bare NiAl(110) surface, ordered monolayer of the alcohol C18H38O (R-OH → RO* + ½ H2, R = octadecyl), packing density 4.33 molecules/nm², 1 per supercell / BEEF-vdW on rev-vdW-DF2 geometries (remark: not checked against measurements) / grafting energy per molecule from the vapour onto the ungrafted surface (favourable when negative) -1.90 eV / substrate work function before coating 4.90 eV